## 4H-silicon carbide, Si interstitial, 4H polytype, charge state +2
DFT-r2SCAN results
Bader charge of Si (one atom 0.0 Å from the defect's centre): 1.63 e
Bader charge of C (mean over 3 atoms 1.9 Å from the defect's centre): -2.84 e
Bader charge of Si (mean over 3 atoms 2.3 Å from the defect's centre): 2.67 e
Bader charge of Si (mean over 3 atoms 2.4 Å from the defect's centre): 2.69 e
Bader charge of C (mean over 3 atoms 2.7 Å from the defect's centre): -2.68 e
Bader charge of C (mean over 3 atoms 3.6 Å from the defect's centre): -2.74 e

## α-quartz silica, Sn substituting for Si paired with N substituting for O, net charge -1 e
DFT-r2SCAN results
Bader charge of Si (one atom 2.2 Å from the defect's centre): 3.16 e
Bader charge of O (mean over 2 atoms 2.5 Å from the defect's centre): -1.48 e
Bader charge of O (one atom 2.6 Å from the defect's centre): -1.47 e
Bader charge of O (one atom 3.0 Å from the defect's centre): -1.63 e
Bader charge of O (one atom 3.1 Å from the defect's centre): -1.62 e
Bader charge of O (one atom 3.3 Å from the defect's centre): -1.63 e

## buckled-dimer Si₀.₅Ge₀.₅(100)p(2×2) surface without adsorbates, surface Si atom (bonded to 2 Si, and to O of the adsorbate; 0.6 Å below the adsorbate-free surface's top heavy atom) beside reacted MoO2Cl2 (split into ClMoO2 (on Ge and Si) and Cl (on Si)), adsorbate coverage of 0.82 per nm²
r2SCAN on r2SCAN+rVV10 geometries results
remark: one random arrangement of the alloy; other products may be lower
Bader charge of Si (ground state): 0.50 e
Bader charge of Si (with the core hole, counting its charge): -0.05 e

## sinoite (disilicon dinitride oxide), P substituting for Si paired with F substituting for O, net charge 0 e
DFT-r2SCAN results
Bader charge of Si (one atom 5.3 Å from the defect's centre): 3.13 e
Bader charge of N (one atom 6.6 Å from the defect's centre): -2.31 e

## beta-silicon nitride, C substituting for N, charge +1, on the N site with 3 Si at 1.73 Å, atom: Si with 3 N at 1.72 to 1.73 Å and 1 C at 1.90 Å, 1.9 Å from the defect
DFT-r2SCAN results
Bader charge of Si (ground state): 3.01 e
change in the Bader charge of Si (from the perfect crystal): -0.07 e

## Mo(110) (clean surface), Si atom (in SiH; bonded to H, and to 4 Mo of the surface) of reacted SiH2 (split into SiH (on Mo) and H (on Mo)), adsorbate coverage of 0.89 per nm²
r2SCAN on r2SCAN+rVV10 geometries results
remark: other products may be lower
Bader charge of Si (ground state): 0.34 e
Bader charge of Si (with the core hole, counting its charge): -0.38 e
adsorbate's gain of Bader electrons with the core hole (which overstates the charge transfer): 1.37

## bare Si(100), with buckled dimers (p(2×2)), surface Si atom (bonded to 3 Si, and to Si of the adsorbate; 0.3 Å below the adsorbate-free surface's top heavy atom) beside reacted Si2Cl6 (split into Cl5Si2 (on Si) and Cl (on Si)), coverage 0.85 per nm²
r2SCAN on r2SCAN+rVV10 geometries results
remark: other products may be lower
Bader charge of Si (ground state): 0.23 e
Bader charge of Si (with the core hole, counting its charge): -1.44 e

## bare CoSi₂(111) slab whose topmost trilayer is Si–Co–Si, surface Si atom (bonded to 3 Co and 2 Si, and to N and Sn of the adsorbate; 0.1 Å above the adsorbate-free surface's top heavy atom) beside intact adsorbed Sn(NMe2)4, adsorbate coverage of 0.91 per nm²
r2SCAN on r2SCAN+rVV10 geometries results
remark: partly dissociated, with a bond stretched by over 18%; at best metastable, as a reacted form is lower
Bader charge of Si (ground state): 0.99 e
Bader charge of Si (with the core hole, counting its charge): 0.12 e